Calculated properties

Compound  Space group  Method  Result
CoPdAs  P4/nmm  r2SCAN  mean Bader charge (Co) 0.12 e; mean Bader charge (Pd) -0.01 e; mean Bader charge (As) -0.11 e
monoclinic TcOCl4  P21/c  r2SCAN+rVV10  mean Bader charge (Tc) 2.04 e; mean Bader charge (O) -0.54 e; mean Bader charge (Cl) -0.38 e
rhombohedral Cs4HgAs2  R-3m  HSE06  calculated band gap 1.31 eV
rhombohedral MnCo3Si4  R3  r2SCAN  mean Bader basin volume (Mn) 10.5 Å³; mean Bader basin volume (Co) 11.0 Å³; mean Bader basin volume (Si) 10.7 Å³
orthorhombic Sc6Mg5In  Cmmm  r2SCAN  resistivity times mean free path along worst axis 25.0 ×10⁻¹⁶ Ω m²
monoclinic Fr2NbF6  C2/m  r2SCAN shifted to the HSE06 gap  refractive index at long wavelengths 1.57; electronic permittivity 2.46; refractive index at 589 nm 1.59; birefringence at long wavelengths 0.022; birefringence at 589 nm 0.029; onset of direct absorption at 1 per μm 2.37 eV
In2ZrNb2S6  R32  r2SCAN+rVV10  band centre from the Fermi level (filled shells, S 3p) -3.61 eV
PmSCl  P21/c  r2SCAN+rVV10  quadrupole coupling size (Cl) 9.60 MHz; highest NQR line (Cl) 5.27 MHz
monoclinic Ra5GeBr5  C2/m  r2SCAN+rVV10  formation energy -1.78 eV per atom
tetragonal SrTiNiP2  I-4m2  HSE06  calculated least direct gap 0.58 eV; calculated band gap with spin-orbit coupling 0.43 eV; calculated least direct gap with spin-orbit coupling 0.55 eV
tetragonal Li5Hg4Pb  P4/mmm  r2SCAN  nearest neighbours (Li–Hg) 2.85 Å; nearest neighbours (Li–Pb) 3.08 Å
CoPSe  Pca21  r2SCAN  bulk modulus 142 GPa